[rMS-RPBEl] BaSrPtZn intermetallic (R3m), (11-20) slab, 4.4 Å film: E_vac − EF = 2.33 eV
[rev-vdW-DF2] P4SeS5 (P1) (remark: doubtful: it relaxed to a cell whose proportions differ from the given one's by over 8%): cell volume per atom = 22.4 Å^3/atom
[r2SCAN+rVV10+SOC] Ti3AlC (Pm-3m), Pb substituting for Al, 1 in 8: energy of substitution = 0.57 eV
[hybrid DFT (HSE06)] cobalt osmium fluoride (CoOsF6) (R-3), (11-20) slab, 10.4 Å film: maximum spin magnetic moment on a single atom = 2.709 Bohr magnetons
[DFT (LDA)] MnCo intermetallic (Pmma), (1 0 0) slab, 9.7 Å film: E_vac − EF = 5.58 eV
[DFT (r2SCAN)] AlB2-type molybdenum diboride, B-site N, 1 in 16 (remark: doubtful): energy of substitution = 2.04 eV
[MS-B86bl] Sc2ZrAl5 intermetallic (I4/mmm), neutral Zr vacancy, 32-atom cell: DOS within ~0.4 eV of EF = 0.506 states/eV per atom
[HSEsol] MgZrPd2 intermetallic (P4/mmm), (1 1 0) slab, 9.1 Å film: DOS within ~0.2 eV of EF = 0.484 states/eV per atom
[HISS] Pt2NiAl4 intermetallic (R-3m), (10-10) slab, 3.6 Å film: E_vac − EF = 4.13 eV
[BEEF-vdW] Cd3SnTe4 (I-42m), Sb substituting for Sn, 1 in 4 (remark: doubtful: it includes the strain energy of another functional's geometry): energy of substitution = 1.20 eV
[HISS] V5Mo3 intermetallic (P4/mmm), (1 1 0) slab, 6.4 Å film (remark: doubtful: it includes the strain energy of another functional's geometry): E_surf = 3.11 J/m2
[rev-vdW-DF2] H3CdSeBr3 (P1): calculated band-gap energy = 2.34 eV
[OFR2] strontium calcium silicide (SrCaSi4) (I-4m2), Ca-site Na, 1 in 5 (remark: doubtful: it includes the strain energy of another functional's geometry): energy of substitution = 1.65 eV
[PET-OMat-S (machine-learned potential)] Ir5ZnAl4 (P4/mmm), Ga substituting for Al (8-fold site), 1 in 16: energy of substitution = 1.22 eV
[PBEsol+DMFT] ZrVCN (R-3m), vanadium-site Mn, 1 in 8: largest persistent d-electron local moment in the paramagnet = 0.629 Bohr magnetons, largest instantaneous d-shell moment m_inst = 1.941 Bohr magnetons
[hybrid DFT (HSE06)] Pt2ZnGa2 intermetallic (P4/mbm) (remark: doubtful: it includes the strain energy of another functional's geometry): formation energy = -0.64 eV/atom